First-principles data

crystal  space group  method  remark  bulk over shear modulus  longitudinal sound speed [km/s]  transverse sound speed [km/s]  mean sound speed [km/s]  Debye temperature [K]  minimum lattice thermal conductivity [W/(m K)]
NdZnAsO  P4/nmm  r²SCAN  -  1.92  4.44  2.46  2.74  309  0.75
SrCaZn2Sn2  P-3m1  r²SCAN  metallic, and in good metals electrons carry most of the heat  1.28  4.20  2.60  2.87  286  0.59
BaCoTeO6  C2  r2SCAN+U  -  2.27  5.53  2.92  3.26  399  1.1
Sr3Fe2TeO9  P-3m1  r2SCAN+U  -  1.93  6.66  3.69  4.11  528  1.5